tetragonal CuAl2 in I4/mcm, Sb diffusion by exchange with a vacancy, on Al's site, paired with a vacancy of Al
functional: optB86b-vdW on r2SCAN geometries
remark: the same calculation in r2SCAN missed its lab check; an upper bound
activation energy of diffusion at a fixed vacancy concentration: 0.41 eV

NbB2 in P6/mmm, Zn migration by the vacancy mechanism, on Nb's site, paired with a vacancy of Nb
functional: optB86b-vdW on r2SCAN geometries
remark: the same calculation in r2SCAN missed its lab check; an upper bound
activation energy of diffusion at a fixed vacancy concentration: 5.16 eV

cubic RhAl in Pm-3m, Ge diffusion by exchange with a vacancy, on Rh's site, paired with a vacancy of Rh
functional: optB86b-vdW on r2SCAN geometries
remark: the same calculation in r2SCAN missed its lab check; an upper bound
activation energy of diffusion at a fixed vacancy concentration: 3.08 eV

TiB2 in P6/mmm, Sn migration by the vacancy mechanism, on Ti's site, paired with a vacancy of Ti
functional: DFT-r2SCAN
remark: this method missed its lab check; may not be converged with the cell's size; an upper bound
activation energy of diffusion at a fixed vacancy concentration: 5.19 eV

cubic ZrN in Fm-3m, Sc diffusion by exchange with a vacancy, on Zr's site, paired with a vacancy of Zr
functional: RPBE on r2SCAN geometries
remark: the same calculation in r2SCAN missed its lab check
activation energy of diffusion at a fixed vacancy concentration: 4.13 eV

Ta2C in P-3m1, Ga migration by the vacancy mechanism, on Ta's site, paired with a vacancy of Ta
functional: DFT-r2SCAN
remark: this method missed its lab check
activation energy of diffusion at a fixed vacancy concentration: 2.90 eV

hexagonal HfB2 in P6/mmm, Sc diffusion by exchange with a vacancy, on Hf's site, paired with a vacancy of Hf
functional: optB86b-vdW on r2SCAN geometries
remark: the same calculation in r2SCAN missed its lab check; may not be converged with the cell's size
activation energy of diffusion at a fixed vacancy concentration: 6.54 eV

cubic RuTi in Pm-3m, Nb diffusion by exchange with a vacancy, on Ru's site, paired with a vacancy of Ru
functional: RPBE on r2SCAN geometries
remark: the same calculation in r2SCAN missed its lab check; a structure wasn't relaxed in its final electronic state; an upper bound
activation energy of diffusion at a fixed vacancy concentration: 3.89 eV

cubic NbC in Fm-3m, Ir diffusion by exchange with a vacancy, on Nb's site, paired with a vacancy of Nb
functional: DFT-r2SCAN
remark: this method missed its lab check
activation energy of diffusion at a fixed vacancy concentration: 4.03 eV

TaB2 in P6/mmm, Ni migration by the vacancy mechanism, on Ta's site, paired with a vacancy of Ta
functional: DFT-r2SCAN
remark: this method missed its lab check; the ideal crystal is unstable in this method
activation energy of diffusion at a fixed vacancy concentration: 4.91 eV

hexagonal VN in P-6m2, Si diffusion by exchange with a vacancy, on V's site, paired with a vacancy of V
functional: DFT-r2SCAN
remark: this method missed its lab check; a structure wasn't relaxed in its final electronic state
activation energy of diffusion at a fixed vacancy concentration: 1.84 eV

tetragonal Ru2Al3 in I4/mmm, Hf diffusion by exchange with a vacancy, starting from Hf on Ru's site and a vacancy of Ru, whose lowest pair has Hf moved to Al's site
functional: RPBE on r2SCAN geometries
remark: the same calculation in r2SCAN missed its lab check; an upper bound
activation energy of diffusion at a fixed vacancy concentration: 2.64 eV

NbAl3 in I4/mmm, Re migration by the vacancy mechanism, starting from Re on Al's site and a vacancy of Al, whose lowest pair has Re moved to Nb's site
functional: PBEsol on r2SCAN geometries
remark: the same calculation in r2SCAN missed its lab check; an upper bound
activation energy of diffusion at a fixed vacancy concentration: 0.71 eV

orthorhombic IrSi in Pnma, Mn diffusion by exchange with a vacancy, on Ir's site, paired with a vacancy of Ir, axes b < a < c
functional: PBEsol on r2SCAN geometries
remark: the same calculation in r2SCAN missed its lab check
activation energy of diffusion at a fixed vacancy concentration: 2.79 eV

orthorhombic TiSi2 in Cmcm, Li diffusion by exchange with a vacancy, on Si's site, paired with a vacancy of Si, axes a < c < b
functional: RPBE on r2SCAN geometries
remark: the same calculation in r2SCAN missed its lab check
activation energy of diffusion at a fixed vacancy concentration: 0.90 eV

orthorhombic Ni2Si in Pnma, Fe diffusion by exchange with a vacancy, on Ni's site, paired with a vacancy of Ni, axes b < a < c
functional: DFT-r2SCAN
remark: this method missed its lab check
activation energy of diffusion at a fixed vacancy concentration: 1.26 eV

IrO2 in P42/mnm, Au migration by the vacancy mechanism, on Ir's site, paired with a vacancy of Ir
functional: RPBE on r2SCAN geometries
remark: the same calculation in r2SCAN missed its lab check; a structure wasn't relaxed in its final electronic state
activation energy of diffusion at a fixed vacancy concentration: 3.78 eV

hexagonal MoC in P-6m2, Si diffusion by exchange with a vacancy, on Mo's site, paired with a vacancy of Mo
functional: optB86b-vdW on r2SCAN geometries
remark: the same calculation in r2SCAN missed its lab check
activation energy of diffusion at a fixed vacancy concentration: 2.15 eV

RuAl in Pm-3m, Cd migration by the vacancy mechanism, on Al's site, paired with a vacancy of Al
functional: RPBE on r2SCAN geometries
remark: the same calculation in r2SCAN missed its lab check; a structure wasn't relaxed in its final electronic state; an upper bound; the vacancy wasn't relaxed in its final electronic state
activation energy of diffusion at a fixed vacancy concentration: 2.70 eV

cubic ZrC in Fm-3m, In diffusion by exchange with a vacancy, on Zr's site, paired with a vacancy of Zr
functional: optB86b-vdW on r2SCAN geometries
remark: the same calculation in r2SCAN missed its lab check; a lower path may be missing
activation energy of diffusion at a fixed vacancy concentration: 2.53 eV

cubic Ni3Si in Pm-3m, Cr diffusion by exchange with a vacancy, on Ni's site, paired with a vacancy of Ni
functional: RPBE on r2SCAN geometries
remark: the same calculation in r2SCAN missed its lab check; an upper bound
activation energy of diffusion at a fixed vacancy concentration: 0.85 eV

cubic IrAl in Pm-3m, Pd diffusion by exchange with a vacancy, on Al's site, paired with a vacancy of Al
functional: optB86b-vdW on r2SCAN geometries
remark: the same calculation in r2SCAN missed its lab check; may not be converged with the cell's size
activation energy of diffusion at a fixed vacancy concentration: 3.38 eV

cubic RuSi in Pm-3m, W diffusion by exchange with a vacancy, on Si's site, paired with a vacancy of Si
functional: PBEsol on r2SCAN geometries
remark: the same calculation in r2SCAN missed its lab check; may not be converged with the cell's size; an upper bound
activation energy of diffusion at a fixed vacancy concentration: 3.40 eV

tetragonal TiTaN2 in I4_1/amd, diffusion of N-site Fe via N vacancies, an ordered alloy
functional: RPBE on r2SCAN geometries
remark: the same calculation in r2SCAN missed its lab check
activation energy of diffusion at a fixed vacancy concentration: 1.73 eV

hexagonal Pd2Si in P-62m, Ca diffusion by exchange with a vacancy, on Pd's site, paired with a vacancy of Pd
functional: RPBE on r2SCAN geometries
remark: the same calculation in r2SCAN missed its lab check
activation energy of diffusion at a fixed vacancy concentration: 0.70 eV

cubic HfN in Fm-3m, Sb diffusion by exchange with a vacancy, on N's site, paired with a vacancy of N
functional: PBEsol on r2SCAN geometries
remark: the same calculation in r2SCAN missed its lab check
activation energy of diffusion at a fixed vacancy concentration: 2.96 eV

W2C in P-31m, Pt migration by the vacancy mechanism, on W's site, paired with a vacancy of W
functional: PBEsol on r2SCAN geometries
remark: the same calculation in r2SCAN missed its lab check
activation energy of diffusion at a fixed vacancy concentration: 2.62 eV

tetragonal TiAl3 in I4/mmm, Bi diffusion by exchange with a vacancy, on Al's site, paired with a vacancy of Al
functional: PBEsol on r2SCAN geometries
remark: the same calculation in r2SCAN missed its lab check; an upper bound
activation energy of diffusion at a fixed vacancy concentration: 0.43 eV

cubic NiSi2 in Fm-3m, Ir diffusion by exchange with a vacancy, starting from Ir on Si's site and a vacancy of Si, whose lowest pair has Ir moved to Ni's site
functional: RPBE on r2SCAN geometries
remark: the same calculation in r2SCAN missed its lab check; may not be converged with the cell's size; an upper bound
activation energy of diffusion at a fixed vacancy concentration: 1.28 eV

cubic OsAl in Pm-3m, Zr diffusion by exchange with a vacancy, on Al's site, paired with a vacancy of Al
functional: optB86b-vdW on r2SCAN geometries
remark: the same calculation in r2SCAN missed its lab check; an upper bound
activation energy of diffusion at a fixed vacancy concentration: 3.61 eV

Ni2Al3 in P-3m1, Be migration by the vacancy mechanism, on Ni's site, paired with a vacancy of Ni
functional: optB86b-vdW on r2SCAN geometries
remark: the same calculation in r2SCAN missed its lab check; the whole cell distorts, so it may depend on the cell's size; an upper bound
activation energy of diffusion at a fixed vacancy concentration: 2.38 eV

orthorhombic Mo2C in Pbcn, Pt diffusion by exchange with a vacancy, on Mo's site, paired with a vacancy of Mo, axes a < c < b
functional: optB86b-vdW on r2SCAN geometries
remark: the same calculation in r2SCAN missed its lab check
activation energy of diffusion at a fixed vacancy concentration: 2.30 eV